{"compound": "wurtzite InSb", "space_group": "P63mc", "system": "(10-10) surface, 4.0 Å film", "method": "DFT-PBE", "conduction band minimum below the vacuum level [eV]": 3.73, "measured": "InSb (phase not stated): electron affinity 4.59 eV (77 K)"}
{"compound": "Li2NbO6Sb", "space_group": "R-3", "system": "neutral antimony vacancy (VSb), 40-atom host supercell", "method": "DFT-PBE", "remark": "doubtful: the moment doesn't fit the electron count, so bands are partly filled on this k-mesh", "calculated widest DOS gap near the Fermi level E_F [eV]": 1.678, "calculated E_LUMO − E_HOMO [eV]": 0.000}